Computed values

Calculations on monoclinic Ba2ZrS4 (No. 11) with r²SCAN+rVV10 yield an electron DOS effective mass of 0.76 mₑ, a conduction-band effective DOS at 300 K of 1.7e+19 per cm³, an energy difference between the first and second conduction bands of 0.50 eV, an effective mass of holes of 1.5 mₑ, a hole DOS effective mass of 2.1 mₑ and a Nv at 300 K of 7.9e+19 per cm³.

With r²SCAN+U+rVV10, we obtain for trigonal RbBiVI6 (No. 149) an electron DOS effective mass of 2.4 mₑ, a conduction-band effective DOS at 300 K of 9.1e+19 per cm³, an energy separation to the next conduction band of the same spin of 0.01 eV, an effective mass of holes of 13 mₑ, a hole DOS effective mass of 12 mₑ and a Nv at 300 K of 1e+21 per cm³.

Calculations on tetragonal Y2O2Se (No. 139) with r2SCAN yield an electron DOS effective mass of 6.0 mₑ, a conduction-band effective DOS at 300 K of 3.7e+20 per cm³, an energy difference between the first and second conduction bands of 1.48 eV, an effective mass of holes of 0.64 mₑ, a hole DOS effective mass of 3.5 mₑ and a Nv at 300 K of 1.7e+20 per cm³.

Calculations on trigonal Hg3SiSe2F6 (No. 164) with r²SCAN+rVV10 yield an electron DOS effective mass of 0.92 mₑ, a conduction-band effective DOS at 300 K of 2.2e+19 per cm³, an energy difference between the first and second conduction bands of 1.29 eV, an effective mass of holes of 2.9 mₑ, a hole DOS effective mass of 9.9 mₑ and a Nv at 300 K of 7.8e+20 per cm³.

With r2SCAN, we obtain for monoclinic NaCaGeO3(OH) (No. 4) an electron DOS effective mass of 0.44 mₑ, a conduction-band effective DOS at 300 K of 7.4e+18 per cm³, an energy difference between the first and second conduction bands of 2.62 eV, an effective mass of holes of 7.7 mₑ, a hole DOS effective mass of 11 mₑ and a Nv at 300 K of 9.2e+20 per cm³.

Calculations on orthorhombic Ca5TaN5 (No. 57) with r2SCAN yield an electron DOS effective mass of 0.43 mₑ, a conduction-band effective DOS at 300 K of 7.1e+18 per cm³, an energy difference between the first and second conduction bands of 0.49 eV, an effective mass of holes of 4.7 mₑ, a hole DOS effective mass of 4.8 mₑ and a Nv at 300 K of 2.7e+20 per cm³.

Calculations on rhombohedral Co10Ge3O16 (No. 166) with r²SCAN+U yield an electron DOS effective mass of 0.22 mₑ, a conduction-band effective DOS at 300 K of 2.5e+18 per cm³, an energy separation to the next conduction band of the same spin of 0.41 eV, an opposite-spin CB edge relative to the overall CB minimum of 0.24 eV, an effective mass of holes of 8.0 mₑ and a hole DOS effective mass of 4.3 mₑ.

With r²SCAN+U, we obtain for orthorhombic MgNiMoO(PO4)2 (No. 62) an electron DOS effective mass of 6.6 mₑ, a conduction-band effective DOS at 300 K of 4.3e+20 per cm³, an energy separation to the next conduction band of the same spin of 0.00 eV, an opposite-spin CB edge relative to the overall CB minimum of 1.11 eV, an effective mass of holes of 2.8 mₑ and a hole DOS effective mass of 2.8 mₑ.